Computed values

At the PBEsol level, CsScS2 in P63/mmc (at 1 GPa) shows a volume of 24.3 Å³ per atom.
At the DSH level, HfSn2O6 in P-31m shows a theoretical band gap of 5.75 eV.
At the r2SCAN level, trigonal IrGe₄ in #152 ([112̄0] axis strained uniaxially by +2%) shows a volume of 17.7 Å³ per atom.
According to r2SCAN, cubic Cs₂AgRhF₆ in #225 has a theoretical band gap of 1.90 eV.
At the PBEsol level, monoclinic SnCu₂SbBi₂ in #8 (at the lattice parameters of SnAu₂SbBi₂) shows a density of states within about 0.2 eV of the Fermi level of 0.382 states/eV per atom.
At the PBEsol level, orthorhombic Cd₂SnSeTe₂ in #71 (at the lattice parameters of Pb₂SnSeTe₂) shows a mean distance to the nearest neighbour of 3.087 Å and a mean distance from the Cd site to its 6 nearest neighbours of 3.127 Å.
At the SOGGA level, monoclinic ordered Si₂.₅Ge₁.₅C in #8 (external pressure of 12 GPa) shows a density of states within about 0.2 eV of the Fermi level of 0.093 states/eV per atom.
According to PET-MAD-S 1.6 (machine-learned potential), orthorhombic Cu₁₂Sn₃Sb in #42 has a lowest optical phonon at the zone centre (negative if imaginary) of 62.74 cm⁻¹.